Q: What does r2SCAN+DMFT at 600 K with U = 10.3 eV give for Cu8GeSi3O16 (C222) (u: 10.3, double counting: following, bands: r2scan, kelvin: 600)?
A: The magnetic-ion contribution to the states at the poorer edge of the DMFT gap (0 if there is no gap or a wide band sets it) is 42 %.

Task: estimate the PBEsol+DMFT at 600 K with a fixed double counting result for Mn23Ta6 (Fm-3m, no. 225) (double counting: fixed, bands: pbesol, kelvin: 600).
Answer: magnetic-ion contribution to the states at the poorer edge of the DMFT gap (0 if there is no gap or a wide band sets it) 0.00 % and site-averaged persistent magnetic moment μ_Mn in DMFT 1.48 Bohr magnetons

Task: estimate the PBEsol+DMFT at 600 K with U = 4 eV result for Mn2LiO4 (P4332, no. 212) (u: 4.0, double counting: following, bands: pbesol, kelvin: 600).
Answer: magnetic-ion contribution to the states at the poorer edge of the DMFT gap (0 if there is no gap or a wide band sets it) 12 %

Q: What does PBEsol+DMFT at 600 K with a fixed double counting give for Y2MgCo5Ni4 (Cm)?
A: The magnetic-ion contribution to the states at the poorer edge of the DMFT gap (0 if there is no gap or a wide band sets it) is 0.00 %.

Task: estimate the PBEsol+DMFT at 600 K with a fixed double counting result for Ni6Co2YLaB2 (P6/mmm, no. 191) (double counting: fixed, kelvin: 600).
Answer: magnetic-ion contribution to the states at the poorer edge of the DMFT gap (0 if there is no gap or a wide band sets it) 0.00 %

Task: estimate the r2SCAN+DMFT at 600 K with a fixed double counting result for Ni2Cu3AgGe2S8 (P2, no. 3) (double counting: fixed, bands: r2scan, kelvin: 600).
Answer: magnetic-ion contribution to the states at the poorer edge of the DMFT gap (0 if there is no gap or a wide band sets it) 0.00 %

Q: What does PBEsol+DMFT at 600 K with a fixed double counting give for ScCrSi (P4/nmm) (double counting: fixed, bands: pbesol, kelvin: 600)?
A: The magnetic-ion contribution to the states at the poorer edge of the DMFT gap (0 if there is no gap or a wide band sets it) is 0.00 %.

Q: What does PBEsol+DMFT at 600 K with J = 0.1 eV give for In2Pd5Ni (P4/mmm, no. 123) (j: 0.1, double counting: following, kelvin: 600)?
A: The magnetic-ion contribution to the states at the poorer edge of the DMFT gap (0 if there is no gap or a wide band sets it) is 0.00 %.